First-principles data

1. RhCu (P4/nmm, tetragonal): DFT-r2SCAN field gradient Vzz (Rh) -1.17 ×10²¹ V/m², field gradient's asymmetry (Rh) 0.00, field gradient Vzz (Cu) 0.32 ×10²¹ V/m², field gradient's asymmetry (Cu) 0.00, quadrupole coupling size (Cu) 1.71 MHz, highest NQR line (Cu) 0.857 MHz
2. RbVS3 (Cmc21, orthorhombic): r²SCAN+rVV10 field gradient Vzz (Rb) 1.34 ×10²¹ V/m², field gradient's asymmetry (Rb) 0.60, quadrupole coupling size (Rb) 4.32 MHz, highest NQR line (Rb) 2.29 MHz, field gradient Vzz (V) -2.53 ×10²¹ V/m², field gradient's asymmetry (V) 0.50
3. Rh2Al8Ge (C2/m, monoclinic): DFT-r2SCAN field gradient Vzz (Rh) -2.87 ×10²¹ V/m², field gradient's asymmetry (Rh) 0.44, field gradient Vzz (Ge) -5.98 ×10²¹ V/m², field gradient's asymmetry (Ge) 0.92, quadrupole coupling size (Ge) 28.4 MHz, highest NQR line (Ge) 4.39 MHz
4. Cu2MnHfS4 (I-42m, tetragonal): DFT-r2SCAN field gradient Vzz (S) -2.10 ×10²¹ V/m², field gradient's asymmetry (S) 0.45, quadrupole coupling size (S) 3.52 MHz, highest NQR line (S) 1.82 MHz
5. Hf2NiZn3 (Pmm2, orthorhombic): DFT-r2SCAN field gradient Vzz (Ni) 5.09 ×10²¹ V/m², field gradient's asymmetry (Ni) 0.06, quadrupole coupling size (Ni) 19.9 MHz, highest NQR line (Ni) 9.98 MHz
6. C8H20BNaO4 (P21212, orthorhombic): r²SCAN+rVV10 field gradient Vzz (Na) -2.54 ×10²¹ V/m², field gradient's asymmetry (Na) 0.01, quadrupole coupling size (Na) 6.39 MHz, highest NQR line (Na) 3.19 MHz, field gradient Vzz (B) 0.25 ×10²¹ V/m², field gradient's asymmetry (B) 0.09
7. CoRhAs (P4/nmm): DFT-r2SCAN field gradient Vzz (Co) 2.81 ×10²¹ V/m², field gradient's asymmetry (Co) 0.70, quadrupole coupling size (Co) 28.6 MHz, highest NQR line (Co) 5.81 MHz, field gradient Vzz (Rh) -1.58 ×10²¹ V/m², field gradient's asymmetry (Rh) 0.11
8. YSc5Pd6 (Cmmm, orthorhombic): DFT-r2SCAN field gradient Vzz (Y) 0.34 ×10²¹ V/m², field gradient's asymmetry (Y) 0.37
9. C4H12BrP (P63mc, hexagonal): r²SCAN+rVV10 field gradient Vzz (P) 0.40 ×10²¹ V/m², field gradient's asymmetry (P) 0.00, field gradient Vzz (Br) -1.73 ×10²¹ V/m², field gradient's asymmetry (Br) 0.00, quadrupole coupling size (Br) 12.9 MHz, highest NQR line (Br) 6.45 MHz
10. RhPt2Ge4 (C2/m, monoclinic): DFT-r2SCAN field gradient Vzz (Rh) 6.63 ×10²¹ V/m², field gradient's asymmetry (Rh) 0.70
11. RbKPdSe2 (Imm2, orthorhombic): r²SCAN+rVV10 field gradient Vzz (Rb) 4.35 ×10²¹ V/m², field gradient's asymmetry (Rb) 0.34, quadrupole coupling size (Rb) 14.1 MHz, highest NQR line (Rb) 7.16 MHz, field gradient Vzz (K) 1.46 ×10²¹ V/m², field gradient's asymmetry (K) 0.55
12. titanium diantimonide (I4/mcm, tetragonal): DFT-r2SCAN field gradient Vzz (Ti) -2.45 ×10²¹ V/m², field gradient's asymmetry (Ti) 0.00, quadrupole coupling size (Ti) 14.6 MHz, highest NQR line (Ti) 3.14 MHz, field gradient Vzz (Sb) -19.4 ×10²¹ V/m², field gradient's asymmetry (Sb) 0.37
13. ZnSn(BO3)2 (R-3, rhombohedral): DFT-r2SCAN field gradient Vzz (B) 2.78 ×10²¹ V/m², field gradient's asymmetry (B) 0.00, quadrupole coupling size (B) 2.73 MHz, highest NQR line (B) 1.36 MHz, field gradient Vzz (O) -8.81 ×10²¹ V/m², field gradient's asymmetry (O) 0.52
14. Pt9Zn2Sn (P4/mmm): DFT-r2SCAN field gradient Vzz (Zn) -0.07 ×10²¹ V/m², field gradient's asymmetry (Zn) 0.00, quadrupole coupling size (Zn) 0.215 MHz, highest NQR line (Zn) 0.064 MHz, field gradient Vzz (Sn) 2.62 ×10²¹ V/m², field gradient's asymmetry (Sn) 0.00
15. Ca2GdMoO6 (P21/c, monoclinic): r²SCAN+U field gradient Vzz (Ca) -3.19 ×10²¹ V/m², field gradient's asymmetry (Ca) 0.70, quadrupole coupling size (Ca) 3.15 MHz, highest NQR line (Ca) 0.639 MHz, field gradient Vzz (Gd) 9.60 ×10²¹ V/m², field gradient's asymmetry (Gd) 0.98
16. NiMn2Te6 (P-31m, trigonal): r²SCAN+rVV10 field gradient Vzz (Ni) 0.93 ×10²¹ V/m², field gradient's asymmetry (Ni) 0.00, quadrupole coupling size (Ni) 3.63 MHz, highest NQR line (Ni) 1.82 MHz, field gradient Vzz (Mn) 1.13 ×10²¹ V/m², field gradient's asymmetry (Mn) 0.00
17. LaYIn2Se4 (P2/m, monoclinic): r²SCAN+rVV10 field gradient Vzz (La) 3.20 ×10²¹ V/m², field gradient's asymmetry (La) 0.71, quadrupole coupling size (La) 15.9 MHz, highest NQR line (La) 3.23 MHz, field gradient Vzz (Y) 1.15 ×10²¹ V/m², field gradient's asymmetry (Y) 0.20
18. Li5AlS4 (P21/m, monoclinic): DFT-r2SCAN field gradient Vzz (Al) -0.26 ×10²¹ V/m², field gradient's asymmetry (Al) 0.35, quadrupole coupling size (Al) 0.912 MHz, highest NQR line (Al) 0.268 MHz
19. LaMgRu (C2/m, monoclinic): DFT-r2SCAN field gradient Vzz (La) 15.6 ×10²¹ V/m², field gradient's asymmetry (La) 0.48, quadrupole coupling size (La) 77.6 MHz, highest NQR line (La) 16.2 MHz, field gradient Vzz (Mg) 1.33 ×10²¹ V/m², field gradient's asymmetry (Mg) 0.22
20. SrPdSn4 (Cmcm): DFT-r2SCAN field gradient Vzz (Sr) -1.51 ×10²¹ V/m², field gradient's asymmetry (Sr) 0.42, quadrupole coupling size (Sr) 11.1 MHz, highest NQR line (Sr) 1.82 MHz, field gradient Vzz (Pd) 1.42 ×10²¹ V/m², field gradient's asymmetry (Pd) 0.08
21. K5AtO6 (C2/m, monoclinic): DFT-r2SCAN field gradient Vzz (At) -2.97 ×10²¹ V/m², field gradient's asymmetry (At) 0.31
22. HfMnFe (Imma): DFT-r2SCAN field gradient Vzz (Hf) 2.74 ×10²¹ V/m², field gradient's asymmetry (Hf) 0.78, quadrupole coupling size (Hf) 223 MHz, highest NQR line (Hf) 44.7 MHz, field gradient Vzz (Mn) -3.34 ×10²¹ V/m², field gradient's asymmetry (Mn) 0.09
23. MgNiP (P-62m, hexagonal): DFT-r2SCAN field gradient Vzz (Mg) -0.26 ×10²¹ V/m², field gradient's asymmetry (Mg) 0.27, quadrupole coupling size (Mg) 1.24 MHz, highest NQR line (Mg) 0.367 MHz, field gradient Vzz (Ni) -1.44 ×10²¹ V/m², field gradient's asymmetry (Ni) 0.54
24. RaNi3V2O8(OH)2 (R-3m, rhombohedral): r²SCAN+U field gradient Vzz (Ra) -40.2 ×10²¹ V/m², field gradient's asymmetry (Ra) 0.00, field gradient Vzz (Ni) -8.39 ×10²¹ V/m², field gradient's asymmetry (Ni) 0.10, quadrupole coupling size (Ni) 32.9 MHz, highest NQR line (Ni) 16.5 MHz